First-principles data

| Compound | Space group | Functional | Electrons per atom (filled shells, As 4p) | Band centre from the valence band top (filled shells, As 4p) [eV] |
|---|---|---|---|---|
| titanium platinum arsenide Ti$_{3}$Pt$_{4}$As$_{4}$ | I$\bar{4}$2m, tetragonal | r2SCAN | 3.8 | -3.63 |